We ran DFT (r2SCAN) on Pt3Y2La2 in #199 and found that its absorption of a small sphere in water (400 to 700 nm) is 23 μm²/μm³ and its absorption of a small sphere in water (700 to 1350 nm) is 4.8 μm²/μm³. We ran DFT (r2SCAN) on Ga2Au3Ag in #15 and found that its unscreened plasma energy of free electrons is 5.83 eV, its least unscreened plasma energy over polarisations is 4.84 eV, its plasmonic quality −ε1/ε2 at 633 nm is 0.74, its sunlight absorbed by an opaque piece is 26 %, its daylight through a 10 nm film is 19 % and its width of hyperbolic range is 0.00 eV. When NbCrMnTe4 in #8 is calculated with DFT (r2SCAN), the electrons per atom (filled shells, Te 5s) is 1.8, the band centre from the Fermi level (filled shells, Te 5s) is -11.68 eV, the electrons per atom (filled shells, Te 5p) is 4.5 and the band centre from the Fermi level (filled shells, Te 5p) is -3.33 eV. We ran DFT (r2SCAN) on Ti4PtN2 in Cmcm and found that its electrons per atom (filled shells, Ti 3d) is 2.7, its band centre from the Fermi level (filled shells, Ti 3d) is -2.64 eV, its electrons per atom (filled shells, Pt 5d) is 8.8, its band centre from the Fermi level (filled shells, Pt 5d) is -4.36 eV, its electrons per atom (filled shells, N 2p) is 4.2 and its band centre from the Fermi level (filled shells, N 2p) is -5.21 eV. We ran DFT (r2SCAN) on GaCa in #63 and found that its unscreened plasma energy of free electrons is 4.18 eV, its least unscreened plasma energy over polarisations is 2.35 eV, its lowest plasmon is 12.49 eV, its plasmonic quality −ε1/ε2 at 633 nm is 0.36, its sunlight absorbed by an opaque piece is 41 % and its daylight through a 10 nm film is 33 %. We ran DFT (r2SCAN) on TaTi2ZrN4 in #10 and found that its resistivity times mean free path along worst axis is 6.68 ×10⁻¹⁶ Ω m². We ran r2SCAN+rVV10 on NpCCl in #12 and found that its magnetic moment is 0.0 μB per atom. We ran DFT (r2SCAN) on AuPtLa in #12 and found that its mean interband ε2 from 800 to 2500 nm is 25. We ran DFT (r2SCAN) on Rh5Ti4Mg in #123 and found that its volume is 15 Å³ per atom. When SnPbTe2 in #166 is calculated with r2SCAN+rVV10, the electron density of states mass is 0.43 m_e, the effective density of conduction states at 300 K is 7e+18 per cm³, the distance to the next conduction band is 0.25 eV, the hole mass is 0.082 m_e, the hole density of states mass is 0.23 m_e and the effective density of valence states at 300 K is 2.8e+18 per cm³. Experiment gives Pb0.50Sn0.50Te (alloy) a hole mass of 0.385 m_e (4.5e+20 carriers per cm³, 77 K, electric susceptibility mass, p-type, infrared reflectivity). We ran DFT (r2SCAN) on Ga2Zn2MgSr in #164 and found that its field gradient Vzz (Ga) is 7.95 ×10²¹ V/m², its field gradient's asymmetry (Ga) is 0.00, its quadrupole coupling size (Ga) is 32.9 MHz and its highest NQR line (Ga) is 16.4 MHz. When Y3Au4In2 in Amm2 is calculated with DFT (r2SCAN), the mean Bader charge (Y) is 1.77 e, the mean Bader charge (Au) is -1.36 e and the mean Bader charge (In) is 0.06 e.